Simulation summary

| crystal | symmetry | case | theory | molecular H2O adsorption energy (DFT, r2SCAN) [eV] |
|---|---|---|---|---|
| GaAg2Se3 | Cc, No. 9 | (110) facet | r²SCAN | -0.36 |
| SnNa3Sb3 | Cm, No. 8 | (001) facet | r²SCAN | -0.71 |
| CoBaSi2 | Pmmn, No. 59 | (001) facet | r²SCAN | -0.88 |
| Hf2TaC3 | P-3m1 | (10-12) surface | r²SCAN | -0.75 |
| GaPtNi2 | P4/mmm, No. 123 | (111) facet | r²SCAN | -0.40 |
| stannite-type CdCu2GeTe4 | - | (102) facet | r²SCAN | -0.61 |
| AlZrHf2N | Cmcm, No. 63 | (130) facet | r²SCAN | -1.00 |
| MoZrN | P4/nmm, No. 129 | (001) facet | r²SCAN | -0.65 |
| Ti3N2 | R-3c, No. 167 | (01-12) facet | r²SCAN | -0.99 |
| Mn5B3 | I4/mcm, No. 140 | (100) facet | r²SCAN | -0.81 |
| ordered Hf0.5Zr2Ti0.5Si2 | P4/m, No. 83 | (121) facet | r²SCAN | -1.38 |
| Pd3B | Pnma, No. 62 | (010) facet | r²SCAN | -0.60 |
| Hf6C5 | C2/m, No. 12 | (131) facet | r²SCAN | -0.90 |
| D011 nickel trialuminide | - | (011) facet | r²SCAN | -0.72 |
| PdTl | P63/mmc | (10-10) surface | r²SCAN | -0.30 |
| In4AsSe3 | I4/mmm, No. 139 | (112) facet | r²SCAN | -0.41 |